At the DFT-PBEsol level, monoclinic La2OSe2 in P21/c, #14 shows a smallest first-neighbour distance of lanthanum of 2.387 angstrom and a first-shell La bond distance (max.) of 2.435 angstrom.